Calculated properties

[r2SCAN meta-GGA] Rh₇Zn [Fm3̄m]: volume = 13.7 Å³ per atom
[r2SCAN meta-GGA] Mg₃Rh₂Cd₃ [P6̄2m]: volume = 18.1 Å³ per atom
[r2SCAN+rVV10] TlCuHfSe3 [Cmcm]: energy of formation = -0.99 eV per atom
[r2SCAN meta-GGA] ZrIn [P4/mmm], (101) surface: adsorption energy of whole H2O in r2SCAN = -0.80 eV
[r2SCAN+rVV10] Sc4Te4Se [C2/m], (101) surface: work function = 3.94 eV
[B3LYP] NaCu₁₅Al₁₆Se₂₄S₈ [P1]: computed band gap with spin-orbit coupling = 2.65 eV, density = 4.15 g/cm³, energy above competing phases = 12 meV/atom
[HSE06 hybrid DFT] TiNb₃O₆ [R3̄], V_O⁰, O-rich chemical potentials: defect formation energy = 5.65 eV
[r2SCAN+rVV10] Ba₃Al₂O₆ [I4/mmm]: volume = 14.6 Å³ per atom
[HSE06 hybrid DFT] InAl2P3 [Imm2]: computed least direct gap = 2.33 eV, computed band gap with spin-orbit coupling = 2.20 eV
[r2SCAN meta-GGA] langbeinite-type Rb₂Ca₂(SO₄)₃: depth of the self-trapped hole's level = 2.87 eV, hole self-trapping energy = 1.201 eV
[G₀W₀@r2SCAN (with r2SCAN's spin-orbit coupling added)] 1T-HfSe2 [P-3m1]: computed least direct gap by G0W0 with spin-orbit coupling = 2.35 eV, computed excess of the least direct gap over the band gap by G0W0 with spin-orbit coupling = 0.96 eV
[r2SCAN meta-GGA] Fe₃Ir₄ [I4/mmm]: energy of formation = -0.04 eV per atom
[r2SCAN+rVV10] BaBi₂O₄ [C2/m]: energy of formation = -1.88 eV per atom
[r2SCAN meta-GGA] monazite-type praseodymium vanadate: energy of formation = -3.21 eV per atom
[r2SCAN meta-GGA] Pr₁₅SbI₁₆O₈₀ [C2]: volume = 14.8 Å³ per atom
[DFT-LDA] LaPd₃Pt₂ [Cmmm]: volume = 17.6 Å³ per atom
[r2SCAN+rVV10] alpha-ZrSi [Pnma]: density = 5.64 g/cm³, energy above competing phases = -104 meV/atom, cohesive energy = 6.40 eV/atom, states at Fermi level = 0.22 per eV per atom [measured: density 5.6 g/cm³]
[DD-r2SCANH with spin-orbit coupling] CdAlSbTe [R3m]: computed band gap = 1.75 eV
[HSE06 hybrid DFT] SrCa₂P₂ [P3̄m1]: computed least direct gap = 2.73 eV, computed band gap with spin-orbit coupling = 2.32 eV
[r2SCAN+rVV10] U₂C₂Se [P3̄m1], (011̄2) surface: work function = 3.78 eV
[r2SCAN meta-GGA] ZrNbO₄ [C2/m], (001) surface: surface energy = 0.85 J/m²
[r2SCAN meta-GGA] Co20Ga3B6 [Fm-3m]: energy of formation = -0.12 eV per atom
[r2SCAN+rVV10] Sc₇SbSe₅ [Cmcm]: elongation of the equilibrium shape = 1.18, flatness of the equilibrium shape = 1.014, mean surface energy of the equilibrium shape = 0.88 J/m², formation energy of a 5 nm particle = -1.451 eV per atom, sphericity of the equilibrium shape = 0.88
[r2SCAN meta-GGA] NbMn2Pd9 [P4/mmm]: density = 10.69 g/cm³, energy above competing phases = 14 meV/atom, cohesive energy = 4.56 eV/atom, states at Fermi level = 0.55 per eV per atom
[r2SCAN+rVV10] K₅Se₃ [I4/m]: net moment = 0.00 μB per atom
[a search for surface states (r2SCAN)] Sc₂TeSe₂ [Fddd] (remark: may differ on a face or cut of like energy; a narrow gap among heavy atoms, without spin-orbit coupling): computed part of the gap that surface states fill = 0.00 eV, computed reach of filled surface states into the gap = 0.00 eV, computed reach of empty surface states into the gap = 0.00 eV
[rev-vdW-DF2] BiInSe₃ [Cmc2₁]: energy of formation = -0.41 eV per atom
[RPBE] full-Heusler Ni₂ZrIn, (110) surface: adsorption energy of N by RPBE = -1.40 eV
[r2SCAN meta-GGA] SrTm2S4 [Pnma]: volume = 23.8 Å³ per atom
[r2SCAN meta-GGA] strontium metavanadate (SrV₂O₆) [Pnma]: density = 4.22 g/cm³, energy above competing phases = -5 meV/atom, cohesive energy = 5.95 eV/atom
[r2SCAN+rVV10] MgHgSi₂P₄ [I4̄]: bulk modulus = 84 GPa
[r2SCAN meta-GGA] La₅In₂ [Ibam] (remark: the magnetic order is undecided): net moment = 0.00 μB per atom